Calculations on a 2D slab of titanium disulfide (TiS2) (on the lattice of ZrS2) with PBEsol yield a theoretical bandgap energy of 0.6 eV. Calculations on orthorhombic TaAlLa2O7 (Cmmm, no. 65) with PBE yield an effective mass of electrons of 0.28 m_e.